DFT results

compound, system, functional, remark, result
rutile phase of TiO₂, "(101) film at 0% biaxial strain, space group I212121, the ideal rutile cell's axes", DFT (PBEsol), not checked against measurements; its symmetry isn't settled, lattice parameter a 4.593 angstrom; cell length b 4.593 angstrom; lattice parameter c 2.939 angstrom; cell volume divided by the number of formula units 31.00 Å³
MnCl₂(101̄4), "reaction Mn* + pyridine(g) → Mn(py)* (py = pyridine) at a top Mn atom (originally bonded to 5 Cl), surface unit cell of 1.58 nm²", HSE06-D3(BJ)//r2SCAN+rVV10, not checked against measurements, reaction energy ΔE for taking up the ligand -1.21 eV